First-principles data

crystal; system; functional; remark; nuclear quadrupole coupling constant C_Q of ⁷¹Ga [MHz]
amorphous InGaZnO4; "Ga atom (bonded to 4 O; 2.47 Å from the defect) at interstitial H (charge -1; as a hydroxyl; nearest metals Ga at 2.5 Å, Ga at 2.5 Å, Zn at 2.6 Å, Zn at 3.0 Å and In at 3.3 Å)"; LAK on r²SCAN geometries; "such values missed their lab check; a learned potential made the glass; it may ionize in a larger cell; metals trap two of the electrons, and in HSE06 such forms are almost never as stable as charge +1; includes a lasting rearrangement of the glass; the sign means little, as η is near 1"; -26.4